DFT results

At the MACE-MPA-0 (machine-learned potential) level, a neutral Pt vacancy defect (site 1 of 3) in Ba₂Pt₄NiGe₃ (space group P4̄m2, No. 115) (30-atom supercell, referenced to the pure elements) shows a defect formation enthalpy ΔHf of 1.08 eV.
According to hybrid DFT (HSE06), the (10-10) surface of MnAl6Si2 (space group P-62m) (11.8 Å film) (remark: doubtful) has an electronic density of states near the Fermi level (within about 0.2 eV) of 0.234 states/eV per atom.
According to DFT (r2SCAN), the (101̄1) surface plane of hcp silver (10.9-Å-thick slab) has an electronic density of states near the Fermi level (within about 0.2 eV) of 0.285 states/eV per atom.
At the vdW-DF-C09 level, a neutral Rh interstitial in half-Heusler HfRhAs (space group F-43m) (24-atom cell) shows a theoretical electronic gap between occupied and empty levels of 0.000 eV.
At the DFT (r2SCAN) level, the (101) surface plane of Mg₃Ge₂ (space group P4₃2₁2, No. 96) (9.9-Å-thick slab) shows a γ_surf of 0.65 J m-2.
At the DFT-PBEsol level, a neutral Zn vacancy defect (site 5 of 5) in CdZn₅SSe₅ (space group P3m1, No. 156) (simulation box of 36 atoms) (remark: doubtful: the moment doesn't fit the electron count, so bands are partly filled on this k-mesh) shows a theoretical largest gap near EF of 1.054 eV and a theoretical electronic gap between occupied and empty levels of 0.000 eV.
At the SevenNet-l3i5 (machine-learned potential) level, Sc₈BiSbTe₆ (space group Immm, No. 71) shows a Voigt–Reuss–Hill shear modulus of 27.94 GPa, a Young's modulus (Voigt–Reuss–Hill average) of 73.20 GPa, a frequency of the highest optical mode at Γ in the computed cell of 195.4 cm^-1, an energy relative to the composition-weighted average of Sc₄SbTe₃ and Sc₄BiTe₃ in their Cmmm forms of 0.185 meV per atom, a Poisson's ratio νH in the Hill approximation of 0.310 and a longitudinal wave speed cL in a polycrystal of 4.149 km s⁻¹.
According to DFT (r2SCAN), a neutral Br vacancy in Sr2SbBr (space group R-3m) (28-atom cell, from the pure elements) (remark: doubtful) has a defect formation enthalpy ΔHf of 4.35 eV.
According to HSE12s, Ce4Cu3PtIn2 (space group Amm2) has a theoretical band gap of 0.00 eV.
According to DFT-PBEsol, FeCoPt (space group Imm2, No. 44) has a Poisson's ratio νH in the Hill approximation of 0.336, a longitudinal wave speed cL in a polycrystal of 4.974 km s⁻¹, a polycrystalline transverse sound velocity of 2.471 km s⁻¹ and an elastic-constant Debye temperature TD of 356.4 K.
At the evGW0@r2SCAN level, neutral Sn on the Si site (site 2 of 4) in ordered Sn₀.₀₆₂₅Si₀.₄₃₇₅Ge₀.₅ (space group Amm2, No. 38) (simulation box of 32 atoms) shows a theoretical largest gap near EF of 0.694 eV and a theoretical electronic gap between occupied and empty levels of 0.694 eV.
At the r2SCAN+SOC level, the (101̄0) surface plane of Ta₂NbP₃ (space group R32, No. 155) (9.9-Å-thick slab) shows a vacuum work function of 4.14 eV.
At the mBEEF level, a neutral Mo interstitial in WMo3S6Te2 (space group P-6m2) (36-atom cell, from the pure elements) (remark: doubtful: it includes the strain energy of another functional's geometry) shows a defect formation enthalpy ΔHf of 2.99 eV.
According to hybrid DFT (HSE06), CaPtH₄ (space group Immm, No. 71) has a lattice parameter a of 3.926 angstrom, a b-axis length of 4.820 angstrom, a unit-cell parameter c of 6.929 angstrom, a ρ_calc of 6.059 g/cm3, an avg. NN distance rNN of 1.792 angstrom and a separation of the closest pair of atoms of 1.634 angstrom.
At the DFT (r2SCAN) level, ordered Ba₁.₅Sr₁.₅Mg (space group Immm, No. 71) shows a mean atomic volume of 50.5 Å^3/atom.
According to mBEEF, Cd at the Mn position in full-Heusler MnCo₂Ge (Cd doping level: 25%) has an electronic density of states near the Fermi level (within about 0.4 eV) of 0.492 states/eV per atom, a spin polarisation near the Fermi level of 18.02 %, a total spin moment per cell of 15.92 μ_B and a largest atomic spin magnetic moment of 3.241 μ_B.
At the DFT-PBEsol level, a neutral Sb vacancy defect in SrCa₈Sb₆ (space group R3̄, No. 148) (30-atom supercell, referenced to the pure elements) (remark: doubtful: it relaxed to a cell whose proportions differ from the given one's by over 8%) shows a defect formation enthalpy ΔHf of 3.51 eV.
According to OFR2, TiMnO₄ (space group I4̄m2, No. 119) has a theoretical band gap of 0.69 eV.
At the DFT (r2SCAN) level, Cr₃Si₄ (space group I4/mmm, No. 139) shows a mean atomic volume of 11.6 Å^3/atom.
According to r2SCAN+D3(BJ), a neutral Ga vacancy defect in PdGaF₆ (space group P1̄, No. 2) (simulation box of 32 atoms) has an electronic density of states near the Fermi level (within about 0.4 eV) of 0.262 states/eV per atom.
According to hybrid DFT (HSE06), the (101̄0) surface plane of YScPd (space group P6̄2m, No. 189) (12.2-Å-thick slab) has an electronic density of states near the Fermi level (within about 0.2 eV) of 0.870 states/eV per atom.
According to DFT (r2SCAN), a neutral Mg-on-Cd antisite in CsMg3CdAs3 (space group Pmm2) (32-atom cell) has a mean outward NN displacement Δr around the defect of -0.018 angstrom and a max. displacement of host atoms of 0.101 angstrom.
At the N12 level, Y at the Ca position in CaCuF₅ (space group C2/c, No. 15) (1 out of 4) (remark: not the ground state; doubtful: it includes the strain energy of another functional's geometry) shows an energy of substitution of -4.60 eV.
At the optB88-vdW level, the (100) surface plane of InGaAl₂P₄ (space group I4̄2m, No. 121) (11.1-Å-thick slab) shows an electron affinity χ of 4.25 eV.
At the MVS level, Pt₃Ag₂ (space group R3̄m, No. 166) shows an electronic density of states near the Fermi level (within about 0.2 eV) of 0.706 states/eV per atom.
According to DFT (r2SCAN), the (11-20) surface of Ti2ZrMoC4 (space group R3m) (6.2 Å film) has a theoretical band gap of 0.00 eV.
According to DFT (r2SCAN), the (010) surface of Hg2Zn3Se4Te (space group Imm2) (4.2 Å film) has an electron affinity χ of 3.78 eV.
At the hybrid DFT (HSE06) level, the (100) surface plane of PdNiP (space group P4/nmm, No. 129) (10.7-Å-thick slab) shows a vacuum work function of 5.24 eV.
According to WC, the (11-20) surface of AlGaN2 (space group P3m1) (7.9 Å film) has an ionization potential (IP) of 5.64 eV.
According to PBEsol+DMFT, Sb at the Sn position in Ag₂MnSnS₄ (space group I4̄, No. 82) (1 out of 4) has a long-time d-shell moment in the paramagnet (maximum over sites) of 4.746 μ_B and an instantaneous d-shell moment (maximum over sites) of 4.774 μ_B.
At the DFT (r2SCAN) level, a neutral O vacancy (5-fold site) in Ni3O4 (space group Cmmm) (28-atom cell) (remark: doubtful) shows a mean outward NN displacement Δr around the defect of -0.035 angstrom and a max. displacement of host atoms of 0.090 angstrom.
According to DFT (r2SCAN), a neutral Hf vacancy defect in HfPdSi (space group Pnma, No. 62) (simulation box of 24 atoms) has a mean outward NN displacement Δr around the defect of -0.025 angstrom and a max. displacement of host atoms of 0.099 angstrom.